Calculated properties

formula, space group, system, functional, remark, result, observed
AgY2Ge2, "P4/mbm, no. 127", ε_biax = -1% in the (100) plane, DFT-PBE, "doubtful: the average over energy may be far from the value at the Fermi level itself, and can even change the other way", D(E) averaged from about 0.2 eV below to about 0.2 eV above EF 0.520 states/eV per atom, -
TaVO5, P2/m, -, DFT-PBEsol, -, formation enthalpy -2.51 eV per atom, -
hexagonal PrH3O3, -, -, DFT-PBE, -, atomic volume 9.9 Å3/atom, -
In2AlAs3, "P3m1, no. 156", -, MACE-MPA-0 (machine-learned potential), -, atomic volume 27.4 Å3/atom, -
TaNbN2, P-6m2, +2% biaxial strain in the (0001) plane, PET-OMAD-S (machine-learned potential), -, atomic volume 10.7 Å3/atom, -
MoOS, "F-43m, no. 216", -, DFT-r2SCAN, -, highest spin magnetic moment among all atomic sites 1.764 μB, -
rubidium hexafluoronickelate(IV), "Fm-3m, no. 225", ε_biax = +1% in the (001) plane, DFT-HSE06, -, calculated Eg 4.40 eV, -
Sr2NbInO6, "Fm-3m, no. 225", -, HSE06@PBE, -, calculated min. direct gap 5.633 eV, -
WMoS4, P-6m2, -1% biaxial strain in the (0001) plane, PBE+D3(BJ), without LO-TO splitting, maximum zone-center phonon frequency (no LO-TO splitting) 471 cm^-1, -
LiOsO3, R-3c, +0.75% biaxial strain in the (0001) plane, DFT-PBEsol, -, D(E) averaged from about 0.2 eV below to about 0.2 eV above EF 0.540 states/eV per atom; E_strained − E_unstrained 0.990 meV per atom; mean in-plane stress σ∥ (positive = tensile) 2.183 GPa, -
tungsten disulphide, -, "sheet, uniaxial ε = +1.5% along the shortest lattice translation", GFN1-xTB (tight binding), -, D(E) averaged from about 0.2 eV below to about 0.2 eV above EF 0.309 states/eV per atom; E_strained − E_unstrained 1.802 meV per atom; uniaxial membrane stress (negative in compression) 1.010 N/m, -
Ta2Si4CGe5, "P3m1, no. 156", -, DFT-PBE, -, calculated density 6.766 g/cm^3; ⟨dNN⟩ 2.338 angstrom; a-axis lattice constant 3.169 angstrom; c-axis length 23.97 angstrom; average nearest-neighbor distance at the 4-coordinate Ta site 2.681 angstrom, -
PTO, "P4mm, no. 99", ε_biax = +2.4% in the (100) plane, WC, -, calculated min. direct gap 2.029 eV, -
zinc metatitanate, "C2/m, no. 12", -, DFT-PBEsol, -, a-axis lattice constant 12.82 angstrom; b 3.166 angstrom; c-axis length 5.814 angstrom; calculated density 4.639 g/cm^3; ⟨dNN⟩ 1.856 angstrom; β (conventional cell) 101.9 degrees, ZnTiO3 (R-3): density = 5.16 g/cm³
Mg2SnGeO6, "R3, no. 146", -, MACE-MPA-0+D3(BJ) (machine-learned potential), -, Voigt–Reuss–Hill shear modulus 100.3 GPa; Young's modulus (Voigt–Reuss–Hill average) 254.2 GPa; C11 325.1 GPa; C12 121.5 GPa; C13 112.8 GPa; C33 293.6 GPa, -
TiWAs2, Imm2, -, PET-OMat-S (machine-learned potential), -, incompressibility 155 GPa, -